Computed values

compound & space group & system & method & remark & result \\
\hline
Sn2GeSi & Pmm2 & - & r²SCAN & doubtful: it includes the strain energy of another functional's geometry & formation enthalpy 0.13 eV per atom \\
Pb2TeSe (110) & Pmc2_1, No. 26 & 9.6 Å film & GGA-PBEsol & - & IP 4.47 eV \\